First-principles data

YNiP2 (100) (space group No. 119), film thickness 9.4 Å by DFT-LDA => electron work function 4.15 eV
ordered MoS0.5Te1.5 (space group No. 31), nanosheet, N = 2 layers by rev-vdW-DF2 => electron effective mass 0.65 m0
Sr4Mg3Al (space group No. 123), neutral strontium vacancy defect (VSr) (8-fold site), 32 atoms per supercell, pure elements as reference by HSE06 hybrid DFT (remark: doubtful: it includes the strain energy of another functional's geometry) => E_f 1.34 eV
InSnBi (100) (space group No. 107), film thickness 5.4 Å by HSE06 hybrid DFT (remark: doubtful: it includes the strain energy of another functional's geometry) => surface energy γ 0.27 J/m^2
BaCu3O4 (space group No. 65), cesium substituting for barium (CsBa), 1 of 4 replaced by HSE06 hybrid DFT (remark: doubtful) => calculated largest E_g near the Fermi energy 2.033 eV, calculated occupied-unoccupied gap 0.000 eV, cell spin magnetic moment 3 Bohr magnetons, maximum site-projected spin moment 0.625 Bohr magnetons
VNbO4 (001) (space group No. 13), film thickness 7.5 Å by HSE06 hybrid DFT => calculated bandgap 2.56 eV
PbO2, (010)-oriented film, with a thickness of about 15 Å by HSE06 hybrid DFT => ionization potential 8.53 eV
Nb3Si2 (space group P4/mbm), (100) surface, 6.7 Å film by r2SCAN meta-GGA => N(E) within ~0.2 eV of E_F 0.987 states/eV per atom
Pd2AuSn (space group No. 123), cadmium substituting for tin (CdSn), 1 of 8 replaced by vdW-DF2 => N(E) within ~0.4 eV of E_F 0.452 states/eV per atom
rock-salt ScSe (space group Fm-3m), Ta substituting for Sc, 1 in 16 by DFT (PBEsol) (remark: doubtful) => substitution energy 3.38 eV
LaPd7 (space group No. 225), neutral palladium-on-lanthanum antisite (PdLa), supercell size: 32 atoms, chemical potential limit: Pd-rich by PET-OMat-S (machine-learned potential) => E_f 0.79 eV
AuSn (010) (space group No. 62), film thickness 10.7 Å by r2SCAN meta-GGA => surface energy γ 0.62 J/m^2
SrLa2Bi9 (space group No. 123), magnesium substituting for bismuth (MgBi) (site 2 of 4), 1 of 18 replaced by DFT (PBEsol) => N(E) within ~0.4 eV of E_F 0.514 states/eV per atom
LaRuIrGa2 (100) (space group No. 119), film thickness 4.4 Å by vdW-DF-cx => calculated bandgap 0.00 eV
SnHgS2 (001) (space group No. 2), film thickness 9.2 Å by HSEsol (remark: doubtful: it includes the strain energy of another functional's geometry) => surface energy γ 0.47 J/m^2
CaPt3PdB (space group No. 191), strontium substituting for calcium (SrCa) (18-fold site), 25% Sr substitution by r2SCAN meta-GGA => N(E) within ~0.4 eV of E_F 0.437 states/eV per atom
SrAg4 (space group No. 139) by WC => N(E) within ~0.4 eV of E_F 0.347 states/eV per atom
BaLaCuS2Se (space group Cmcm), Cl substituting for Se, 1 in 6 by PET-OMat-S (machine-learned potential) => substitution energy -0.25 eV
ZrPdSb (space group Pnma), (001) surface, 15.8 Å film by r²SCAN+SOC => calculated bandgap 0.00 eV
InTe (space group Fm-3m), Gd substituting for In, 1 in 16 by HSE06 hybrid DFT => cell spin magnetic moment 9.76 Bohr magnetons, maximum site-projected spin moment 7.220 Bohr magnetons
ordered Y3Sc0.5Al0.5N4 (space group No. 10), neutral yttrium vacancy defect (VY) (site 1 of 4), 32 atoms per supercell, pure elements as reference by r²SCAN+D3(BJ)-ATM => E_f 9.52 eV
Y2Sc2Ge2N (space group No. 139), neutral yttrium-on-scandium antisite (YSc), 35 atoms per supercell, pure elements as reference by mBEEF (remark: doubtful: it includes the strain energy of another functional's geometry) => E_f 0.79 eV
Ag2CdSnTe2SSe (space group No. 1) by DFT (PBEsol) => E_f -0.23 eV atom⁻¹
HfV2SnS8 (space group Pm) by BEEF-vdW (remark: doubtful: it relaxed to a cell whose proportions differ from the given one's by over 8%) => N(E) within ~0.4 eV of E_F 0.427 states/eV per atom, spin polarization ratio near the Fermi energy 68.27 %, maximum site-projected spin moment 1.117 Bohr magnetons